Zr(CH3O)(MeCp)2 adsorbed on Al-terminated D023-ZrAl3(110) was studied in rev-vdW-DF2 (remark: some starts fell apart, so it may be short-lived), where its shortest bond from adsorbate Zr to surface Al equals 2.93 Å, its shortest bond from adsorbate O to surface Al equals 1.90 Å, its longest Zr-C bond length within the adsorbate equals 2.56 Å, its longest C-C bond length within the adsorbate equals 1.50 Å, its Zr-O bond length within the adsorbate equals 2.15 Å and its C-O bond length within the adsorbate equals 1.43 Å.